- MgZnO2 (P-4m2): r2SCANh computed band gap 3.4 eV; vs observed: Mg0.5Zn0.5O (alloy): band gap 4.5 eV (film, metastable solid solution)